crystal  symmetry  system  functional  remark  result
CH2N* dissociation to CH2* and N* on Mo/Si-terminated t-MoSi2(110)  -  -  RPBE//rev-vdW-DF2  not checked against measurements  reaction energy (each species adsorbed separately) -0.31 eV
the gas-phase dissociation YCp2(SiH3)⁻ → YCp(SiH3)⁻ + Cp  -  -  ωB97M-V//ωB97X-D3(BJ)  not checked against measurements  dissociation energy at 0 K 4.40 eV
heavily O-doped GaAlAs2 (P-4m2) with 1.56% substitution on the As sublattice (3.4×10²⁰ cm⁻³)  -  ordered alloy, periodic array of neutral dopants, at the undoped r2SCAN lattice, site symmetry mm2, no spin-orbit coupling  DFT-r2SCAN  not checked against measurements; another form is close in energy, and other methods may prefer it  shift on doping of the lowest level into which the conduction band edge splits (majority spin) -0.086 eV; spectral weight of the lowest level into which the conduction band edge splits (majority spin) 27 %; shift on doping of the second-lowest level into which the conduction band edge splits (majority spin) 0.051 eV; spectral weight of the second-lowest level into which the conduction band edge splits (majority spin) 30 %; shift on doping of the third-lowest level into which the conduction band edge splits (majority spin) 0.127 eV; spectral weight of the third-lowest level into which the conduction band edge splits (majority spin) 21 %
layered hexagonal (held flat) AlN with Hf on 6.25% of the cation sites and compensating vacancies on 2.08% of the cation sites  -  clamped to the wurtzite phase's (0001) plane at +3% biaxial strain, one quasi-random Al44Hf3N48 cell  DFT-r2SCAN  not checked against measurements  lattice constant a 3.236 Å; lattice constant c 4.333 Å
bare Al(111)  -  ordered monolayer of the carboxylic acid C7H5F9O2 (R-COOH → RCOO* + ½ H2, R = 1H,1H,2H,2H-perfluorohexyl), 2.42 molecules per nm², 1 per cell  rev-vdW-DF2  this kind of calculation missed its lab check; such tilts were far too large  tilt of the tails from the surface normal 65 degrees
B1 MgO  -  nitrogen–scandium complex (N_O–Sc_Mg), 0 charge state, point group C4v  PBEsol at r²SCAN's lattice  -  bond length N-Sc (at the defect) 1.996 Å
a C dangling bond (backed by three Si) near the interface of SiO2 on the polar faces of 4H-SiC  -  0.8 Å into the 4H-SiC from interface 2, the C face, (000-1), of 4H-SiC against SiO2, total charge +1, reaction: C-H → bare C + H in a nearby bond  HSE06 + transition-state theory with a kT/h prefactor  one path at one site in one model; the products have a lower arrangement; this method missed its lab check  log10 of the zero-point-corrected reverse rate per second (at 125 °C) 6.6; log10 of the zero-point-corrected reverse rate per second (at 400 °C) 9.4
H-terminated Ge(100)-(2×1) (one H per dimer atom)  -  surface Ge atom (bonded to H and 2 Ge, and to F of the adsorbate; level with the adsorbate-free surface's top heavy atom; one of 2 alike) beside reacted ClF3 (split into ClF (on H) and 2 × F (on Ge)), adsorbed at a surface density of 0.78 × 10¹⁴ per cm²  r²SCAN ΔSCF on r²SCAN+rVV10 geometries  a 3p hole stands in for the 3d one; other products may be lower  core-level Ge 3d5/2 binding energy (from the vacuum level of the adsorbate-free surface, calibrated to one measured line) 34.70 eV; core-level Ge 3d5/2 binding-energy shift (relative to the substrate's own line) 1.05 eV; initial-state part of the Ge 3d5/2 shift (relative to the substrate's own line) 0.51 eV; final-state (screening) part of the Ge 3d5/2 shift (relative to the substrate's own line) 0.54 eV
gas-phase reaction Ni(PF3)4 → Ni(PF3)3 + PF3  -  -  a collision-limit estimate on ωB97M-V//PBE0-D3(BJ)  not checked against measurements  log10 of an upper bound on the high-pressure rate constant in s⁻¹ (200 °C) 4.9; log10 of an upper bound on the high-pressure rate constant in s⁻¹ (300 °C) 7.6; log10 of an upper bound on the high-pressure rate constant in s⁻¹ (400 °C) 9.5
dissociation of adsorbed Si3H8 into adsorbed SiH3SiH2SiH2 and adsorbed H on Ni-terminated δ-Ni2Si(100), axes ordered b < a < c, at a PF3 precoverage of 2.9 nm⁻²  -  A = 1.05 nm²  harmonic transition-state theory on optB88-vdW//rev-vdW-DF2  the same calculation in rev-vdW-DF2 missed its lab check on clean surfaces' barriers; the layer rearranges into a higher form than its reference, and a lower one may exist; an adsorbate has partly split; it may split as it lands  log10 of the forward rate constant in s⁻¹ (200 °C) 12.6; log10 of the forward rate constant in s⁻¹ (300 °C) 12.7; log10 of the forward rate constant in s⁻¹ (400 °C) 12.8
ferroelectric Pca2_1 Hf0.5Zr0.5O2(001) film sandwiched between W(110) electrodes under short-circuit conditions  -  8 cation planes thick, ordered alloy, bcc W strained to fit the film, abrupt single-domain model, polarization counted from cubic fluorite, with Hf in place of all the outermost cations at its top interface, polarized toward the top interface  RPBE on r²SCAN+rVV10 geometries  the same calculation in HSE06 missed its lab check  electron barrier (interface that the polarization points away from) 1.34 eV; electron barrier (interface that the polarization points toward) 1.76 eV; hole barrier (interface that the polarization points away from) 2.82 eV; hole barrier (interface that the polarization points toward) 2.41 eV
the reaction Ni(iPr-amd)2* → Ni(iPr-amd)* + iPr-amd* on Al/Ni-terminated NiAl(110) precovered with 7.3 CH3 per nm²  -  1.64 nm² cell, iPr-amd: N,N'-diisopropylacetamidinate  rev-vdW-DF2  this method missed its lab check on clean surfaces' barriers; the barrier may be too high, as the path starts above the reactants' lowest state; the clean surface was searched harder than the layer; only an estimate, as no saddle converged; it binds differently on the clean surface  energy of the transition state less that on the clean surface, both relative to the gas 3.50 eV
monoclinic HfO2  P21/c  silicon–silicon complex (Si_Hf–Si_Hf), total magnetization (μB): 1 for q = -1, 0 for q = -2  DD-r²SCAN  one charge is never the lowest (negative U); such values missed their lab check  relaxation energy (charge -1, from the geometry of charge -2) 1.35 eV; Huang Rhys factor (charge -1, from the geometry of charge -2) 28; effective phonon energy (charge -1, along the -1/-2 configuration coordinate) 43 meV; relaxation energy (charge -2, from the geometry of charge -1) 1.20 eV; Huang Rhys factor (charge -2, from the geometry of charge -1) 26; effective phonon energy (charge -2, along the -1/-2 configuration coordinate) 40 meV
adsorbate-free Rh(111)  -  band of the symmetric B-F stretch of F bonded to B (one mode per cell) at the reacting site before the step F* + BF2* → BF3 (earlier: BF3 dissociates at its bond to F), simulation cell of 1.0 nm²  r²SCAN+rVV10  -  mean length of the stretching bonds 1.349 Å; Cartesian force constant between the bond's two atoms (along the bond) 27.2 eV/Å²
gas-phase protolysis Rh(Me-amd)(CO)2 + N2H4 → Rh(NH2NH)(CO)2 + HMe-amd  -  HMe-amd: N,N'-dimethylacetamidine, Me-amd: N,N'-dimethylacetamidinate  PW6B95-D3(BJ)//ωB97X-D3(BJ)  the same calculation in ωB97M-V missed its lab check on activation energies; the saddle lies below the separated products  activation enthalpy at 298 K (from separated reactants, singlet path) -14.1 kJ/mol
TS2 of Si-N scission by H3PO4(aq) (silicon nitride modeled as the cluster SiF3-NHSiH3)  -  4 further explicit waters, etchant at 1 mol/L, associative path; at this point: H transfer  B3LYP-D4/C-PCM  -  Si-N distance (bond to the leaving group) 1.791 Å; magnitude of the imaginary frequency 982 cm-1
bare rutile GeO2(110)  -  etch step SOCl2(g) → Cl (on 1 Ge) + SOCl (on 1 Ge and 1 O) (SOCl2 breaking its S-Cl bond), 1.07 nm² cell  HSE06-D3(BJ)//r²SCAN+rVV10  sensitive to the slab's thickness  theoretical gap of the thin slab with its surface states (before the step) 3.49 eV; highest occupied level of the slab (before the step, relative to vacuum) -9.17 eV; lowest unoccupied level of the slab (before the step, relative to vacuum) -5.68 eV; theoretical gap of the thin slab with its surface states (at the transition state) 3.53 eV; theoretical gap of the thin slab with its surface states (with the products adsorbed) 3.14 eV
HfZrO4  Pc  C on O's site next to Y on Hf's site, polar orthorhombic phase, Hf and Zr in alternate (001) planes, charge -1, on the O site with 2 Hf at 2.12 to 2.24 Å and 2 Zr at 2.15 to 2.26 Å  DFT-r2SCAN  such values missed their lab check  initial-state O 1s binding-energy shift from the perfect crystal (one atom 3.0 Å from the defect's centre) -0.46 eV; initial-state O 1s binding-energy shift from the perfect crystal (one atom 3.1 Å from the defect's centre) -0.21 eV; initial-state O 1s binding-energy shift from the perfect crystal (one atom 3.2 Å from the defect's centre) -0.40 eV; initial-state O 1s binding-energy shift from the perfect crystal (one atom 3.4 Å from the defect's centre) -0.23 eV; initial-state O 1s binding-energy shift from the perfect crystal (one atom 3.6 Å from the defect's centre) -0.31 eV
A1 (fcc) Cu as an ideal crystal  -  ideal tension perpendicular to (114), 0 K, in-plane lattice held, zero shear strain, minimum-size cell with no slip freedom  DFT-r2SCAN  not checked against measurements  ideal tensile strength (the highest normal stress) 23.9 GPa
gas-phase HBr activation by RhH(CO)3 through oxidative addition to yield RhH2Br(CO)3  -  -  CCSD(T)//ωB97X-D3(BJ)  the same calculation in ωB97M-V missed its lab check on activation energies; its basis overbinds saddles with such heavy atoms, so the barrier is probably too low  activation enthalpy at 298 K (from separated reactants, singlet path) 8.1 kJ/mol
conversion of adsorbed N2H4 to 2 NH2 adsorbates on acac/Mo(321) at a surface ligand density of 1.8 nm⁻²  -  1.67 nm² cell, acac: acetylacetonate  harmonic transition-state theory on rev-vdW-DF2  this method missed its lab check on clean surfaces' barriers; the layer has a lower arrangement that the search missed  log10 of the forward rate constant in s⁻¹ (200 °C) 12.5; log10 of the forward rate constant in s⁻¹ (300 °C) 12.7; log10 of the forward rate constant in s⁻¹ (400 °C) 12.9; log10 of the backward rate constant in s⁻¹ (300 °C, per site at unit coverages) -18.7
bilayer of MoSiGeN4 (N-Ge-N-Mo-N-Si-N from the bottom) on MoSiGeN4 (N-Si-N-Mo-N-Ge-N from the bottom) midway between AbBcBbA BcCaCcB and AbBcBbA CaAbAaC stacking  -  stacking notation starts at the bottom, capitals mark anions  r²SCAN+rVV10  not checked against measurements  energy relative to AbBcBbA BcCaCcB stacking 15.27 meV per unit cell; interlayer spacing between the facing atomic planes 2.942 Å
bare C54-TiSi2(001)  -  surface Si atom (bonded to 2 Si and 4 Ti, and to Si of the adsorbate; 0.1 Å above the adsorbate-free surface's top heavy atom) beside reacted SiMe3F (split into C3H9Si (on Si and Ti) and F (on Ti)), coverage 0.64 per nm²  r²SCAN+rVV10  the thin slab distorts; the surface is metastable, as it has a lower form; other products may be lower  shortest bond length Si-Si 2.58 Å; longest bond length Si-Si 2.59 Å; shortest bond length Si-Ti 2.68 Å; longest bond length Si-Ti 2.97 Å; bond length Si-Si (to the adsorbate) 2.36 Å
a-InGaO (In:Ga = 2:1)  -  In atom (bonded to 5 O; to 6 O without the defect; 3.73 Å from the defect) at an O vacancy (charge +2; the missing O was bonded to 2 In and 1 Ga; nearest metals Ga at 2.0 Å, In at 2.3 Å, In at 2.6 Å, Ga at 2.9 Å and Ga at 3.7 Å)  HSE06 on r²SCAN geometries  such values missed their lab check, which had only other elements; a learned potential made the glass  quadrupole coupling C_Q of ¹¹⁵In 304 MHz
rutile SnO2  P42/mnm  S on O's site, net spin 1 μB at charge +1 and 0 μB at charge 0  DFT-HSE06  one charge is never the lowest (negative U)  transition level above valence band (+1/0) 1.07 eV; transition level below conduction band (+1/0) 1.79 eV
4H-SiC  -  hydrogen–oxygen complex (H_i–O_i), net magnetization 1 μB (q = 0), 0 μB (q = -1), metastable geometry for q = 0  DFT-HSE06  one charge is never the lowest (negative U); such values missed their lab check  relaxation energy (charge 0, from the geometry of charge -1) 0.50 eV; Huang Rhys factor (charge 0, from the geometry of charge -1) 6.1; effective phonon energy (charge 0, along the 0/-1 configuration coordinate) 78 meV; relaxation energy (charge -1, from the geometry of charge 0) 0.70 eV; Huang Rhys factor (charge -1, from the geometry of charge 0) 7.3; effective phonon energy (charge -1, along the 0/-1 configuration coordinate) 93 meV
a-GaZnO (Ga:Zn = 2:1)  -  O atom (bonded to 2 Ga and 1 Zn; 3.73 Å from the defect) at an O vacancy (charge +2; the missing O was bonded to 3 Ga and 1 Zn; nearest metals Ga at 2.4 Å, Ga at 2.4 Å, Ga at 2.5 Å, Zn at 2.7 Å and Zn at 3.0 Å)  LAK on r²SCAN geometries  such values missed their lab check; a learned potential made the glass; includes a lasting rearrangement of the glass  quadrupole coupling C_Q of ¹⁷O 4.92 MHz
ZrO2(001) (monoclinic, hydroxylated, bridging OH at 7.5 nm⁻²)  -  surface O atom (bonded to H and 2 Zr, and to Hf of the adsorbate; 0.2 Å above the adsorbate-free surface's top heavy atom) beside the adsorbed product of the step O-HfCl3* + H2O → O-HfCl2(OH)* + HCl (earlier: HfCl4 binds at O-H and loses Cl as HCl), adsorbed at a surface density of 0.93 × 10¹⁴ per cm²  HSE06 ΔSCF on r²SCAN+rVV10 geometries  its lab check passed, but had no case like this; the product may have lower forms  core-level O 1s binding energy (from the vacuum level of the adsorbate-free surface, calibrated to one measured line) 537.13 eV; core-level O 1s binding-energy shift (relative to the substrate's own line) 2.09 eV
α-cristobalite SiO2(101) surface with 4.9 single silanol groups per nm²  -  B atom (in a molecule with no bond to the surface; bonded to 3 N) of intact adsorbed B(NMe2)3, adsorbed at a surface density of 0.61 × 10¹⁴ per cm²  r²SCAN ΔSCF on r²SCAN+rVV10 geometries  its lab check passed, but had no case like this  core-level B 1s binding energy (from the vacuum level of the adsorbate-free surface, calibrated to one measured line) 196.15 eV
the aqueous cleavage of the Si-O bond of Si(OSiH3)(OH)2-OSiH3 (a cluster model of SiO2) by OH⁻  -  2 further explicit waters, etchant at 1 mol/L, associative path  PBE0-D3(BJ)/SMD//B3LYP-D4  this method missed its lab check; the change with temperature is unreliable  log10 of the Eyring rate per bond in s⁻¹ (80 °C, 1 mol/L of etchant) 3.6
TiSi  Pnma  (101) slab, FeB-type structure, axes b < c < a, 15.8 Å slab, relaxed in the 1×1 cell, cut between atomic planes 0.38 Å apart, with Ti outermost on both sides  DFT-r2SCAN  r2SCAN probably overstates the clean faces' magnetism  work function 4.26 eV
an O vacancy holding one H in amorphous Al-Sn-Zn oxide (Al:Sn:Zn = 1:2:4)  -  -  DD-PBE0  a learned potential made the glass; not checked against measurements; leaves out levels buried in the valence band; some of its traps are shallow in r2SCAN, and may ionise in a larger cell  standard deviation over sites of the filled Kohn-Sham defect level (charge -1) 0.25 eV